DFT results

We ran DFT-r2SCAN on Y4IrIn3 in P4/mmm, tetragonal and found that its real part of the dielectric function at 633 nm is 1.4 and its absorptive part ε2 of the complex permittivity for 633 nm light is 16.
When Hf4C2BiTe in P-6m2, hexagonal is calculated with DFT-r2SCAN, the real part of the dielectric function at 633 nm is -1.0 and the absorptive part ε2 of the complex permittivity for 633 nm light is 16.